Simulation summary

Q: What does rev-vdW-DF2 give for SnS2 (space group P21)?
A: The formation energy is -0.30 eV/atom.
As measured, SnS2 (berndtite, P-3m1) has a formation enthalpy of -153.6 kJ/mol, or -0.53049 eV/atom (298 K).

Q: What does r2SCAN give for TiCu2Ge (space group P4/mmm)?
A: The formation energy is -0.25 eV/atom.

Task: estimate the PET-OMat-S (machine-learned potential) result for YCu2GeSi (space group I4mm).
Answer: formation energy -0.56 eV/atom

Task: estimate the PBEsol result for TaW3Ni2 (space group Fmm2).
Answer: formation energy -0.03 eV/atom

Task: estimate the rVV10 result for chromium thiobromide (space group Pmmn).
Answer: formation energy -0.93 eV/atom

Q: What does HSE06 give for BaSrPt2As2 (space group P-3m1)?
A: The formation energy is -1.13 eV/atom.

Q: What does r2SCAN+D3(BJ)-ATM give for BeAg2GeO4 (space group I-4)?
A: The formation energy is -1.49 eV/atom.

Task: estimate the LDA result for Ti2S3Te (space group Pmn2_1) (remark: doubtful: it includes the strain energy of another functional's geometry).
Answer: formation energy -1.25 eV/atom

Task: estimate the r2SCAN+D3(BJ)-ATM result for SrScAgSe3 (space group Cmcm).
Answer: formation energy -1.63 eV/atom

Task: estimate the PBEsol result for ZrPdGe (space group P-62m).
Answer: formation energy -0.95 eV/atom

Task: estimate the r2SCAN result for MgLuCu3Ag (space group R3m).
Answer: formation energy -0.19 eV/atom

Task: estimate the LDA result for GaAlAs2 (space group Pmc21).
Answer: formation energy -0.40 eV/atom

Q: What does r2SCAN give for ZnAl2Se3Te (space group P1)?
A: The formation energy is -0.87 eV/atom.

Q: What does PET-OMAD-S (machine-learned potential) give for InAl5As4Bi2 (space group P3m1)?
A: The formation energy is -0.17 eV/atom.

Q: What does PBEsol+SOC give for CdHg5S4Te2 (space group P3m1) (remark: doubtful: it includes the strain energy of another functional's geometry)?
A: The formation energy is -0.21 eV/atom.

Q: What does r2SCAN give for Pb2Ge7Si (space group Imm2)?
A: The formation energy is 0.15 eV/atom.